DFT results

- CHfNbSi (Pmn2$_{1}$): PBEsol enthalpy of formation -0.52 eV atom⁻¹
- Al$_{3}$GaS$_{4}$Se$_{4}$Sr$_{2}$ (Pm): PBEsol longitudinal wave speed c$_{L}$ in a polycrystal 4.247 km s⁻¹, transverse elastic wave velocity in the polycrystal 2.465 km s⁻¹, Debye temperature Θ$_{D}$ from the average sound velocity 280.4 K
- S$_{4}$TiV (P2/m): AM05+SOC net spin moment 0.14 μB per atom
- C$_{2}$NRe$_{9}$ (P$\bar{6}$2m): rVV10 (remark: doubtful: it includes the strain energy of another functional's geometry) enthalpy of formation -0.02 eV atom⁻¹
- Cd$_{4}$SeSn$_{2}$Te$_{5}$ (P3m1), fixed Sn$_{2}$Ge$_{4}$SeTe$_{5}$ cell: r2SCAN lowest ω$_{opt}$(Γ) (< 0 if imaginary) 15.96 cm⁻¹
- AgInTe$_{2}$ (R$\bar{3}$m): LDA (VWN) (remark: doubtful) DOS near E$_{F}$ (about ±0.2 eV) 0.514 states/eV per atom
- Rb3AlGa2Bi3H3 (No. 146): LDA volume 25.7 Å^3/atom
- Al$_{4}$S$_{2}$SeTe (R3m), pressurized to 1 GPa: evGW0@PBEsol computed lowest direct bandgap 2.204 eV